Calculated properties

With PBEsol ΔSCF on HSE06 geometries, we obtain for an Al atom (bonded to 4 O at 1.75 to 1.87 Å; 2.4 Å from the defect's centre; 0.1 Å into the amorphous Al2O3 from the interface) at an O vacancy with added H (charge +3; 1.6 Å into the amorphous Al2O3 from the interface) in a stack of amorphous Al2O3 on β-Ga2O3(-201) (remark: atoms' shifts narrowly missed their lab check; one small model of the interface; the glass has partly ordered; includes a wider rearrangement of the stack; atoms move off their sites; the passivant doesn't stay bonded at the defect; the frozen core made Al's shifts 12% off in test molecules) a core-level Al 2p binding-energy shift (relative to the same atom without the defect) of 0.75 eV, an initial-state part of the Al 2p shift (relative to the same atom without the defect) of 0.80 eV and a final-state (screening) part of the Al 2p shift (relative to the same atom without the defect) of -0.05 eV.
With HSE06 ΔSCF on r2SCAN geometries, we obtain for a beryllium–oxygen defect pair (Be_{Al}–O_{N}) in w-AlN (charge 0, atom: Al with 1 O at 1.84 Å and 3 N at 1.87 to 1.88 Å, 1.8 Å from the defect) (remark: such values missed their lab check, which had only other elements) a core-level Al 2p binding-energy shift (relative to the perfect crystal) of 0.48 eV.